Computed values

With LAK on r²SCAN geometries, we obtain for GaN:Pb (P63mc, [Pb] = 2.7×10²¹ cm⁻³, 6.25% of Ga sites) (periodic dopants in the neutral charge state, lattice vectors of the r2SCAN-relaxed undoped host, spin-orbit effects omitted) (remark: not checked against measurements; its carriers are neither clearly free nor bound) a mean energy of the minority-spin Pb s level in the conduction band (above the valence band edge) of 3.38 eV, a bottom of the minority-spin Pb s level in the conduction band (above the valence band edge) of 3.11 eV, a top of the minority-spin Pb s level in the conduction band (above the valence band edge) of 3.65 eV, a filling of the minority-spin Pb s level in the conduction band of 0.0 % and a share on Pb of the minority-spin Pb s level in the conduction band of 32 %.